rhombohedral Pd2Te3 (palladium telluride) (R-3m), neutral palladium monovacancy, Te-rich environment, 35 atoms per supercell
functional: r2SCAN meta-GGA
defect formation energy: 0.05 eV

monoclinic B1 Li1 O3 Sr1 (P21/c), lanthanum incorporated on the strontium sublattice, 1 of 4 replaced
functional: r2SCAN meta-GGA
total spin moment ms of the cell: 1 μB
maximum spin magnetic moment on a single atom: 0.194 μB

A15 Nb3Ga (Pm-3n)
functional: LAK
remark: doubtful: it includes the strain energy of another functional's geometry
formation enthalpy: -0.21 eV/atom

hexagonal Y-Ru-Ga compound Y6RuGa2(10-10) (P-62m), 6.7 Å thick
functional: DFT (PBEsol)
γ_surf: 1.18 J m⁻²

monoclinic Hf1 S2 Se2 Zr1 (P21/m), 2D slab, N = 2 layers
functional: HISS
valence band maximum below the vacuum level: 6.81 eV

A15 Nb3Sn (Pm-3n), molybdenum incorporated on the niobium sublattice, 1 of 24 replaced
functional: HSE06 hybrid DFT
density of electronic states g(E) within roughly 0.4 eV on either side of the Fermi level: 0.883 states/eV per atom

tetragonal CsSrCl3, bromine incorporated on the chlorine sublattice (2-fold site), 1 of 18 replaced
functional: r²SCAN+rVV10
energy of substitution: 0.36 eV

NaFeP (P4/nmm), (101) surface, 16.4 Å film
functional: DFT (PBEsol)
density of electronic states g(E) within roughly 0.2 eV on either side of the Fermi level: 0.530 states/eV per atom
spin polarisation of the electronic states near the Fermi level: -14.63 %
maximum spin magnetic moment on a single atom: 1.501 μB

monoclinic S2 Si1 Te3 Y6(100) (C2/m), 10.0 Å thick
functional: HSE06 hybrid DFT
calculated band gap: 0.00 eV

orthorhombic As5 Ga7 Sb2 (Imm2)
functional: r2SCAN meta-GGA
a-axis lattice constant: 4.109 Å
lattice parameter b: 28.75 Å
c-axis lattice parameter: 5.782 Å

RuOsPO5 (C2/c)
functional: r2SCAN meta-GGA
formation enthalpy: -1.27 eV/atom

Ba2Sn3S8 (C2/m), As substituting for S (site 2 of 3), 1 in 16
functional: PBEsol+D3
total spin moment ms of the cell: 1 μB
maximum spin magnetic moment on a single atom: 0.784 μB

orthorhombic Y-Pd-Cu compound Y6PdCu5(010) (Cmmm), 21.8 Å thick
functional: DFT (PBEsol)
vacuum work function: 3.24 eV

orthorhombic Au-In-Sn compound Au3In3Sn2(110) (Pmm2), 7.1 Å thick
functional: DFT (PBEsol)
mean NN distance: 2.881 Å
film thickness (nucleus to nucleus): 5.879 Å
minimum distance between any two atoms: 2.746 Å

rhombohedral Ti2AlC (titanium aluminum carbide) (R-3m)
functional: r2SCAN meta-GGA
a-axis lattice constant: 3.055 Å
c-axis lattice parameter: 20.66 Å

monoclinic Hg3Zn2Te5 (mercury zinc telluride) (C2), (100) face, 15.0 Å thick
functional: optB88-vdW
calculated lowest direct bandgap: 0.819 eV

rhombohedral Sc-Ag-Zn-Ga compound Sc4Ag2ZnGa(11-20) (R-3m), 9.5 Å thick
functional: HISS
calculated band gap: 0.00 eV

TiRhPtZn (I-4m2)
functional: PBEsol+DMFT
largest persistent d-electron local moment in the paramagnet: 0.092 μB
maximum instantaneous local moment of a d shell: 1.564 μB

RuIrO4 (Cmmm)
functional: mBEEF
density of electronic states g(E) within roughly 0.4 eV on either side of the Fermi level: 0.446 states/eV per atom

tetragonal Pd5SnSe (palladium tin selenide) (P4/mmm), germanium incorporated on the tin sublattice, 1 of 4 replaced
functional: r2SCAN meta-GGA
energy of substitution: 0.79 eV

Ba3In2P4 (C2/c), Si substituting for In, 1 in 8
functional: r2SCAN meta-GGA
energy of substitution: 1.26 eV

Ga2Al4As3Sb3 (Pm), neutral Al vacancy (site 3 of 4), 24-atom cell, from the pure elements
functional: r2SCAN meta-GGA
remark: doubtful
defect formation energy: 2.41 eV

Sc3PtAu2In3 (P31m)
functional: r2SCAN meta-GGA
density of electronic states g(E) within roughly 0.4 eV on either side of the Fermi level: 0.414 states/eV per atom

rhombohedral Pb3 S2 Se3 Sn2(11-20) (R3m), 6.3 Å thick
functional: PET-MAD-S 1.6 (machine-learned potential)
remark: doubtful: the cells may differ in a second way, such as a distortion that only some of them made, so their differences needn't come from the stated change
γ_surf: 0.48 J m⁻²

tetragonal C2 Hf2 N3 Zr3(110) (I4/mmm), 9.2 Å thick
functional: r2SCAN meta-GGA
γ_surf: 1.62 J m⁻²

tetragonal Al2 In1 P2 Sb1(100) (I-4m2), 8.2 Å thick
functional: sX-LDA
electron affinity (EA): 4.21 eV

tetragonal TbFe2Si2 (terbium iron silicide) (I4/mmm), aluminum incorporated on the silicon sublattice, 1 of 10 replaced
functional: DFT (PBEsol)
remark: not the ground state
density of electronic states g(E) within roughly 0.4 eV on either side of the Fermi level: 1.840 states/eV per atom
spin polarisation of the electronic states near the Fermi level: -60.57 %
total spin moment ms of the cell: 32.81 μB
maximum spin magnetic moment on a single atom: 5.965 μB

rhombohedral La2RuAlO6 (lanthanum ruthenium aluminum oxide) (R-3)
functional: DFT (PBEsol)
transverse sound velocity vt of the polycrystalline aggregate: 2.897 km/s
Debye temperature (elastic): 430.7 K

tetragonal Ba-Au-Sn compound BaAu2Sn2(100) (P4/nmm), 9.5 Å thick
functional: DFT (PBEsol)
vacuum work function: 3.79 eV

CsCl-type NiAl
functional: optB88-vdW
density of electronic states g(E) within roughly 0.4 eV on either side of the Fermi level: 0.433 states/eV per atom

Sc3Cu2 (P4/mmm), (101) surface, 12.6 Å film
functional: DFT (PBEsol)
γ_surf: 1.63 J m⁻²

Mn3P (Cmcm), (001) surface, 5.2 Å film
functional: r2SCAN meta-GGA
remark: not the ground state
vacuum work function: 3.88 eV